compound & space group & theory & result \\
\hline
tetragonal Ca$_3$SnTe$_4$ & P4/mmm & DFT (r2SCAN) & formation energy per atom -1.50 eV/atom \\
BaCa26(O2)27 & I4/mmm & DFT (r2SCAN) & V/N 12.2 A^3/atom \\